| Formula | Symmetry | Theory | Volume [Å³ per atom] |
|---|---|---|---|
| La2VMoO6 | P21/c | r²SCAN+U+rVV10 | 13 |